Computed values

Within r²SCAN, orthorhombic InCu3Y2 (Fmmm) is found to have a number of 5p electrons per indium atom in filled states of 2.8 and a mean energy of the filled indium 5p states measured from the Fermi level of -2.12 eV.